First-principles data

crystal & system & method & remark & In 3d BE shift vs. mean In BE of the defect-free film [eV] \\
\hline
amorphous In-Ga-Zn oxide (In:Ga:Zn = 2:1:2) & In atom (neighbours O at 2.11, 2.13, 2.18, 2.20 and 2.24 Å; H at 1.90 Å; nearest metal Zn at 2.84 Å; 1.9 Å from the defect) at two interstitial H from a split H2 (charge 0; as one H on metal and a hydroxyl; the metals nearest to either H are In at 1.9 Å, Zn at 2.4 Å, Zn at 2.4 Å, Zn at 2.5 Å and Zn at 2.5 Å) & r2SCAN ΔSCF & not checked against measurements; a learned potential made the glass & -0.42 \\
amorphous In-Zn oxide (In:Zn = 5:1) & In atom (with a share of the trapped electrons; neighbours O at 2.06, 2.21, 2.22 and 2.24 Å; nearest metal In at 3.01 Å; 1.94 Å from the defect) at an O vacancy (charge 0; the missing O was bonded to 3 In; nearest metals In at 1.8 Å, In at 1.9 Å, In at 2.4 Å, Zn at 3.0 Å and In at 3.8 Å) & r2SCAN ΔSCF & not checked against measurements; a learned potential made the glass & -0.17 \\